HSE06+D3(BJ) gives C6N6O3 [P63/m] a formation enthalpy of 0.1 eV/atom.
r2SCAN-L predicts that InSb3SSe5 [Cm] (remark: doubtful: it includes the strain energy of another functional's geometry) has a formation enthalpy of -0.4 eV/atom.
rev-vdW-DF2 gives LaPdPt4 [Cmmm] (remark: doubtful: it includes the strain energy of another functional's geometry) a formation enthalpy of -0.7 eV/atom.
HSE06 hybrid DFT predicts that Li2LaInO4 [I-42m] has a formation enthalpy of -2.3 eV/atom.
AM05 predicts that CdPb5Se6 [C2/m] (remark: doubtful: it includes the strain energy of another functional's geometry) has a formation enthalpy of -0.5 eV/atom.
SevenNet-0 (machine-learned potential) predicts that CaHfGeO5 [C2/c] has a formation enthalpy of -2.8 eV/atom.
vdW-DF3-opt1 predicts that Nb4MoSi [Cmmm] has a formation enthalpy of -0.2 eV/atom.
DFT (PBEsol) predicts that Ti2MoNi [P4/mmm] has a formation enthalpy of -0.3 eV/atom.
BLYP gives Ti2VCN2 [Cm] (remark: doubtful: it includes the strain energy of another functional's geometry) a formation enthalpy of -1.0 eV/atom.
MACE-MPA-0+D3(BJ) (machine-learned potential) gives CdZn3S2Se2 [R3m] a formation enthalpy of -0.7 eV/atom.
HSE06 hybrid DFT predicts that RbMgAgTe2 [I-4m2] (remark: doubtful: it includes the strain energy of another functional's geometry) has a formation enthalpy of -0.9 eV/atom.
r2SCAN meta-GGA gives LiAlF4 [Cmmm] a formation enthalpy of -3.7 eV/atom.